{"compound": "low-density amorphous structure of InGaZnO4 at 5.53 grams per cubic centimetre", "system": "O atom (bonded to 2 In and 2 Ga at 1.87 to 2.55 Å), pristine, quenched model 1", "method": "r2SCAN with semicore states", "remark": "such values missed their lab check; a learned potential made the glass; the sign means little, as η is near 1", "quadrupole coupling C_Q of ¹⁷O [MHz]": -2.19}
{"compound": "amorphous In-Ga-O with In:Ga = 1:1", "system": "O atom (bonded to 1 In and 2 Ga; 3.02 Å from the defect) at an O vacancy holding one H (charge +1; as H on metal; the missing O was bonded to 1 In and 2 Ga; nearest metals Ga at 1.8 Å, In at 2.0 Å, Ga at 2.7 Å, Ga at 3.0 Å and In at 3.2 Å)", "method": "r2SCAN", "remark": "such values missed their lab check; a learned potential made the glass; the sign means little, as η is near 1", "quadrupole coupling C_Q of ¹⁷O [MHz]": 3.59, "field-gradient asymmetry η": 0.92}
{"compound": "amorphous In-Ga oxide (In:Ga = 3:1)", "system": "O atom (bonded to 3 In and 1 Ga at 1.91 to 2.29 Å), defect-free, quenched sample 2", "method": "HSE06 on r2SCAN geometries", "remark": "such values missed their lab check; a learned potential made the glass", "quadrupole coupling C_Q of ¹⁷O [MHz]": -2.52}
{"compound": "In-Ga-Zn oxide (amorphous, 2:1:2 metal atomic ratio)", "system": "O atom (bonded to 3 In and 1 Zn at 1.95 to 2.26 Å), pristine, quenched model 2", "method": "r2SCAN with semicore states", "remark": "such values missed their lab check; a learned potential made the glass", "quadrupole coupling C_Q of ¹⁷O [MHz]": 1.96}
{"compound": "In-Ga-Zn oxide (amorphous, 1:3:2 metal atomic ratio)", "system": "O atom (bonded to 2 Ga and 1 Zn; 3.83 Å from the defect) at an O vacancy holding one H (charge -1; as H on metal; the missing O was bonded to 1 Ga and 3 Zn; nearest metals Ga at 1.6 Å, Zn at 1.6 Å, Ga at 2.0 Å, Ga at 3.2 Å and Ga at 3.3 Å)", "method": "LAK on r2SCAN geometries", "remark": "such values missed their lab check; a learned potential made the glass; it may ionize in a larger cell; metals trap two of the electrons, and in HSE06 such forms are almost never as stable as charge +1", "quadrupole coupling C_Q of ¹⁷O [MHz]": 4.47}
{"compound": "amorphous Ga-Zn oxide (Ga:Zn = 1:2)", "system": "O atom (bonded to 2 Ga and 2 Zn; 3.05 Å from the defect) at interstitial H (charge -1; as a hydroxyl; nearest metals Ga at 2.3 Å, Zn at 2.4 Å, Ga at 2.7 Å, Ga at 2.8 Å and Zn at 2.9 Å)", "method": "HSE06 on r2SCAN geometries", "remark": "such values missed their lab check; a learned potential made the glass; metals trap two of the electrons, and in HSE06 such forms are almost never as stable as charge +1; the sign means little, as η is near 1", "quadrupole coupling C_Q of ¹⁷O [MHz]": 3.86}
{"compound": "In-Ga-Zn oxide (amorphous, 4:1:1 metal atomic ratio)", "system": "O atom (bonded to 4 In; 3.24 Å from the defect) at interstitial H (charge +1; as a hydroxyl; nearest metals Ga at 2.5 Å, In at 2.5 Å, In at 2.5 Å, Zn at 2.7 Å and In at 3.3 Å)", "method": "LAK on r2SCAN geometries", "remark": "such values missed their lab check; a learned potential made the glass", "quadrupole coupling C_Q of ¹⁷O [MHz]": 2.27}
{"compound": "amorphous In-Ga-Zn oxide (In:Ga:Zn = 3:2:1)", "system": "O atom (bonded to 3 In and 1 Ga; 3.03 Å from the defect) at interstitial H (charge +1; as a hydroxyl; nearest metals In at 2.6 Å, Ga at 2.6 Å, In at 2.8 Å, In at 3.1 Å and In at 3.1 Å)", "method": "r2SCAN", "remark": "such values missed their lab check; a learned potential made the glass; includes a lasting rearrangement of the glass", "quadrupole coupling C_Q of ¹⁷O [MHz]": -2.81, "field-gradient asymmetry η": 0.72}